We ran r2SCAN on Ca2Ge2Si (C2/m) and found that its average net Bader charge per Ca atom is 1.36 e, its average net Bader charge per Ge atom is -1.02 e and its average net Bader charge per Si atom is -0.66 e.
We ran r2SCAN on Bi1 I1 Li2 O6 (R3̄) and found that its average net Bader charge per Li atom is 0.90 e, its average net Bader charge per Bi atom is 2.12 e, its average net Bader charge per I atom is 3.65 e and its average net Bader charge per O atom is -1.26 e.
We ran r2SCAN on Sc5TaC4 (C2/m) and found that its average net Bader charge per Ta atom is 2.03 e and its average net Bader charge per C atom is -2.13 e.
When Au2 Ca1 Ga4 Pd1 (R3̄m) is calculated with r2SCAN, the average net Bader charge per Ca atom is 1.46 e, the average net Bader charge per Pd atom is -0.82 e, the average net Bader charge per Au atom is -1.06 e and the average net Bader charge per Ga atom is 0.37 e.
We ran r2SCAN on C12 La21 Mn8 Sb7 (Fm3̄m) and found that its average net Bader charge per La atom is 1.45 e, its average net Bader charge per Mn atom is 0.45 e, its average net Bader charge per C atom is -1.77 e and its average net Bader charge per Sb atom is -1.83 e.
When Ba1 Ca1 F7 Fe1 (P2/c) is calculated with r2SCAN+U, the average net Bader charge per Ba atom is 1.76 e, the average net Bader charge per Ca atom is 1.70 e, the average net Bader charge per Fe atom is 2.12 e and the average net Bader charge per F atom is -0.80 e.
We ran r2SCAN on In1 Rh3 Y2 (P3̄m1) and found that its average net Bader charge per Y atom is 1.63 e, its average net Bader charge per Rh atom is -1.19 e and its average net Bader charge per In atom is 0.32 e.
We ran r2SCAN on Ir2 Pd1 Rh1 (R3̄m) and found that its average net Bader charge per Rh atom is 0.14 e, its average net Bader charge per Ir atom is -0.09 e and its average net Bader charge per Pd atom is 0.03 e.
We ran r2SCAN+rVV10 on Ca1 Cl9 Ge2 Rb3 (P3̄m1) and found that its average net Bader charge per Rb atom is 0.90 e, its average net Bader charge per Ca atom is 1.56 e, its average net Bader charge per Ge atom is 1.20 e and its average net Bader charge per Cl atom is -0.74 e.
We ran r2SCAN on AgAl3As2Se2 (P-4m2) and found that its average net Bader charge per Ag atom is 0.35 e, its average net Bader charge per Al atom is 2.13 e, its average net Bader charge per As atom is -2.08 e and its average net Bader charge per Se atom is -1.28 e.
When Cu5 Fe1 Sc6 (Immm) is calculated with r2SCAN, the average net Bader charge per Sc atom is 1.47 e, the average net Bader charge per Fe atom is -1.55 e and the average net Bader charge per Cu atom is -1.45 e.
When BaScNi4P4 (P4/mmm) is calculated with r2SCAN, the average net Bader charge per Ba atom is 1.31 e, the average net Bader charge per Sc atom is 1.62 e, the average net Bader charge per Ni atom is 0.03 e and the average net Bader charge per P atom is -0.76 e.
We ran r2SCAN on Hf2VS4 (C2/m) and found that its average net Bader charge per Hf atom is 1.94 e, its average net Bader charge per V atom is 1.31 e and its average net Bader charge per S atom is -1.30 e.
We ran r2SCAN+rVV10 on BaYGaS4 (P21/m) and found that its average net Bader charge per Ba atom is 1.53 e, its average net Bader charge per Y atom is 2.06 e, its average net Bader charge per Ga atom is 1.27 e and its average net Bader charge per S atom is -1.21 e.
When Cu2 In1 S3 (Fdd2) is calculated with r2SCAN, the average net Bader charge per Cu atom is 0.60 e, the average net Bader charge per In atom is 1.31 e and the average net Bader charge per S atom is -0.84 e.
We ran r2SCAN on F5 Mg1 Rb1 Tl2 (Immm) and found that its average net Bader charge per Rb atom is 0.90 e, its average net Bader charge per Tl atom is 0.83 e, its average net Bader charge per Mg atom is 1.79 e and its average net Bader charge per F atom is -0.87 e.
We ran r2SCAN+rVV10 on Br8 Ca3 Ge1 (R3̄m) and found that its average net Bader charge per Ca atom is 1.56 e, its average net Bader charge per Ge atom is 1.01 e and its average net Bader charge per Br atom is -0.71 e.
When Ag2 Cr1 O4 (Fddd) is calculated with r2SCAN, the average net Bader charge per Ag atom is 0.80 e, the average net Bader charge per Cr atom is 2.16 e and the average net Bader charge per O atom is -0.94 e.
We ran r2SCAN on Pt1 Si3 Sr1 (I4mm) and found that its average net Bader charge per Sr atom is 1.38 e, its average net Bader charge per Pt atom is -1.85 e and its average net Bader charge per Si atom is 0.16 e.
We ran r2SCAN on Ag2 Nb1 O6 Ta1 (P4/mmm) and found that its average net Bader charge per Ag atom is 0.73 e, its average net Bader charge per Ta atom is 3.07 e, its average net Bader charge per Nb atom is 2.93 e and its average net Bader charge per O atom is -1.24 e.
When Au1 Ba1 Ga2 (Cmcm) is calculated with r2SCAN, the average net Bader charge per Ba atom is 1.24 e, the average net Bader charge per Au atom is -1.19 e and the average net Bader charge per Ga atom is -0.02 e.
When Ba2 O6 Sr1 U1 (R3̄) is calculated with r2SCAN, the average net Bader charge per Ba atom is 1.58 e, the average net Bader charge per Sr atom is 1.60 e, the average net Bader charge per U atom is 2.93 e and the average net Bader charge per O atom is -1.28 e.
We ran r2SCAN on Mg4 Sn4 Sr3 (Immm) and found that its average net Bader charge per Sr atom is 1.34 e, its average net Bader charge per Mg atom is 1.42 e and its average net Bader charge per Sn atom is -2.42 e.
When Ca1 O6 Ru1 Sr1 Y1 (Pc) is calculated with r2SCAN, the average net Bader charge per Sr atom is 1.61 e, the average net Bader charge per Ca atom is 1.61 e, the average net Bader charge per Y atom is 2.19 e, the average net Bader charge per Ru atom is 2.15 e and the average net Bader charge per O atom is -1.26 e.
We ran r2SCAN+rVV10 on C₁₃H₁₁ClN₂O₂ (P1̄) and found that its average net Bader charge per C atom is 0.29 e, its average net Bader charge per H atom is 0.16 e, its average net Bader charge per O atom is -1.26 e, its average net Bader charge per N atom is -1.34 e and its average net Bader charge per Cl atom is -0.26 e.
We ran r2SCAN on Cu1 Ti2 Zn1 (P4/mmm) and found that its average net Bader charge per Ti atom is 1.17 e, its average net Bader charge per Cu atom is -1.28 e and its average net Bader charge per Zn atom is -1.07 e.
We ran r2SCAN on Al4 Cu1 Ru3 (Pmmm) and found that its average net Bader charge per Ru atom is -2.40 e, its average net Bader charge per Cu atom is -0.83 e and its average net Bader charge per Al atom is 2.00 e.
We ran r2SCAN+rVV10 on CsPdNpTe3 (P21/m) and found that its average net Bader charge per Cs atom is 0.77 e, its average net Bader charge per Pd atom is -0.21 e, its average net Bader charge per Np atom is 1.63 e and its average net Bader charge per Te atom is -0.73 e.
We ran r2SCAN+rVV10 on Cl1 Nb1 Se1 (R3m) and found that its average net Bader charge per Nb atom is 1.37 e, its average net Bader charge per Se atom is -0.72 e and its average net Bader charge per Cl atom is -0.66 e.
We ran r2SCAN on Ba1 Ga1 Pt1 (P2₁3) and found that its average net Bader charge per Ba atom is 1.28 e, its average net Bader charge per Pt atom is -1.47 e and its average net Bader charge per Ga atom is 0.19 e.
We ran r2SCAN on B1 Ir1 Mg1 Pd2 (P4/mmm) and found that its average net Bader charge per Mg atom is 1.64 e, its average net Bader charge per Ir atom is -0.89 e, its average net Bader charge per Pd atom is -0.43 e and its average net Bader charge per B atom is 0.12 e.
When V10Mn (C2/m) is calculated with r2SCAN, the average net Bader charge per V atom is 0.09 e and the average net Bader charge per Mn atom is -0.94 e.